First-principles data

PBEsol+D3(BJ) predicts that Pb2AuI7 [P-1, triclinic] (remark: doubtful) has a directionally averaged hole effective mass (harmonic mean) of 1.534 m₀.
hybrid DFT (HSE06) gives ZrGe3O8 [P2, monoclinic] (remark: doubtful) a directionally averaged hole effective mass (harmonic mean) of 2.079 m₀.